First-principles data

formula	case	method	remark	log10 of the net rate per site in s⁻¹ at 150 °C, ignoring competing reactions	log10 of the net rate per site in s⁻¹ at 250 °C, ignoring competing reactions	log10 of the net rate per site in s⁻¹ at 350 °C, ignoring competing reactions
amorphous MoO3 with 4.1 OH/nm² (model of the native oxide on Mo)	reaction [C2H5O]* + Hf(NMe2)4 → NMe2* + [C2H5O]Hf(NMe2)3 (Hf(NMe2)4 = tetrakis(dimethylamido)hafnium) at a full inhibitor layer of ethanol (bound by EtOH + OH* → C2H5O* + H2O; 3.4 per nm²), 1.46 nm² supercell, gas pressure 10 Pa	transition-state theory on HSE06-D3(BJ)//r2SCAN+rVV10	not checked against measurements; from a constrained structure, not a true saddle; one patch of a glass that a learned potential made; with estimated vibrations	4.1	4.1	4.0